formula  case  functional  remark  change in electron barrier height on polarisation reversal (pointing away from the electrode minus towards it) [eV]
short-circuited TiN(111)/Hf<sub>0.5</sub>Zr<sub>0.5</sub>O<sub>2</sub>(001)/TiN(111) capacitor with a polar Pca2_1 film and Ti-terminated electrodes  8 cation planes thick, ordered alloy, rock-salt TiN strained to fit the film, abrupt single-domain model, polarization counted from cubic fluorite, with 1/2 H added for each outermost cation at its top interface, at the top electrode  LDA on r2SCAN+rVV10 geometries  the same calculation in r2SCAN+rVV10 missed its lab check; includes any change in the interface's bonding  -0.40